{"compound": "Ta₂MoAu", "space_group": "P4/mmm", "method": "DFT-r2SCAN", "Ta 5d PDOS per atom integrated over occupied states": 3.9, "mean energy of the filled tantalum 5d states measured from the Fermi level [eV]": -2.56, "Mo 4d PDOS per atom integrated over occupied states": 5.4, "mean energy of the filled molybdenum 4d states measured from the Fermi level [eV]": -2.48, "Au 5d PDOS per atom integrated over occupied states": 9.4, "mean energy of the filled gold 5d states measured from the Fermi level [eV]": -5.58}
{"compound": "Ba₂Mg₆ZnIn", "space_group": "R-3m", "method": "DFT-r2SCAN", "DOS at the Fermi level [per eV per atom]": 0.46}
{"compound": "Mg₅Te₄S", "space_group": "P3m1", "method": "r2SCAN+rVV10 shifted to the HSE06 gap", "calculated absorption onset relative to the band gap [eV]": 0.66, "photon energy at which the direct absorption coefficient reaches 10 μm⁻¹ [eV]": 4.42, "α_dir(589 nm) [per μm]": 0.00, "maximum theoretical PV efficiency for a 0.5-micrometer-thick absorber (direct absorption only) [%]": 3.9}
{"compound": "C₈H₆Cl₃NO", "space_group": "Pc", "method": "r2SCAN+rVV10 shifted to the HSE06 gap", "photon energy at which the direct absorption coefficient reaches 1 μm⁻¹ [eV]": 4.56, "calculated absorption onset relative to the band gap [eV]": 0.27, "photon energy at which the direct absorption coefficient reaches 10 μm⁻¹ [eV]": 4.57, "α_dir(589 nm) [per μm]": 0.00, "maximum theoretical PV efficiency for a 0.5-micrometer-thick absorber (direct absorption only) [%]": 0.0}